Computed values

half-Heusler YNiBi [F$\bar{4}$3m] was studied in r2SCAN (remark: without LO-TO splitting), where its highest phonon wavenumber at q = 0 (without LO–TO splitting) equals 181 cm⁻¹. Within MACE-MPA-0 (machine-learned potential), MnNi$_{5}$Al$_{4}$ [P4/mmm] (remark: without LO-TO splitting) is found to have a highest phonon wavenumber at q = 0 (without LO–TO splitting) of 339 cm⁻¹. Within LDA, RuIrO$_{4}$ [Pmn2$_{1}$] (remark: without LO-TO splitting) is found to have a highest phonon wavenumber at q = 0 (without LO–TO splitting) of 778 cm⁻¹. C$_{7}$H$_{7}$NO$_{2}$Se$_{4}$ [P2$_{1}$/c] was studied in rVV10 (remark: without LO-TO splitting), where its highest phonon wavenumber at q = 0 (without LO–TO splitting) equals 3232 cm⁻¹. Within PET-OMat-S (machine-learned potential), FeRu$_{6}$Sb [P4/mmm] (remark: without LO-TO splitting) is found to have a highest phonon wavenumber at q = 0 (without LO–TO splitting) of 222 cm⁻¹. Mn$_{2}$CrSi [I4/mmm] was studied in LDA (remark: doubtful; without LO-TO splitting), where its highest phonon wavenumber at q = 0 (without LO–TO splitting) equals 399 cm⁻¹. Within PBEsol, ZnTiCl$_{6}$ [Fm$\bar{3}$m] (remark: without LO-TO splitting) is found to have a highest phonon wavenumber at q = 0 (without LO–TO splitting) of 372 cm⁻¹. MgVPO$_{6}$ [Cm] was studied in PET-OMat-S (machine-learned potential) (remark: without LO-TO splitting), where its highest phonon wavenumber at q = 0 (without LO–TO splitting) equals 1180 cm⁻¹. Within MACE-MPA-0+D3(BJ) (machine-learned potential), CaHgPH [R-3m] (remark: without LO-TO splitting) is found to have a highest phonon wavenumber at q = 0 (without LO–TO splitting) of 1187 cm⁻¹. ThBi [P6$_{3}$/mmc] was studied in optB86b-vdW (remark: without LO-TO splitting), where its highest phonon wavenumber at q = 0 (without LO–TO splitting) equals 125 cm⁻¹. Pb$_{2}$CdHgSe$_{4}$ [I$\bar{4}$2m] was studied in PBEsol (remark: without LO-TO splitting), where its highest phonon wavenumber at q = 0 (without LO–TO splitting) equals 165 cm⁻¹. TiAu2 [P6/mmm] was studied in r2SCAN (remark: without LO-TO splitting), where its highest phonon wavenumber at q = 0 (without LO–TO splitting) equals 170 cm⁻¹. Pd$_{8}$CuAgIn$_{6}$ [I4/mmm] was studied in SevenNet-l3i5 (machine-learned potential) (remark: without LO-TO splitting), where its highest phonon wavenumber at q = 0 (without LO–TO splitting) equals 174 cm⁻¹. Nb4Zn3 [P6/mmm] was studied in PBEsol (remark: without LO-TO splitting), where its highest phonon wavenumber at q = 0 (without LO–TO splitting) equals 299 cm⁻¹. Within PBEsol, Cu$_{4}$Zn$_{3}$ [I4/mmm] (remark: without LO-TO splitting) is found to have a highest phonon wavenumber at q = 0 (without LO–TO splitting) of 220 cm⁻¹. Within HSE06, BaPt$_{2}$P [I4$_{1}$/amd] (remark: without LO-TO splitting) is found to have a highest phonon wavenumber at q = 0 (without LO–TO splitting) of 499 cm⁻¹.